Calculated properties

* alpha-alumina, Y at the Al position neighboring Zn at the Al position, charge +2, spin 3/2, about C1 symmetry, nucleus: Zn with 4 O at 1.88 to 2.05 Å, part of the defect, 2.49 Å from the atom with the most spin: DD-PBE0 on HSE06 geometries (remark: the ground state is unsure; the isotropic part lacks core polarization) isotropic ⁶⁷Zn hyperfine coupling a -8.96 MHz, axial ⁶⁷Zn hyperfine coupling b (A∥ = a + 2b) -0.46 MHz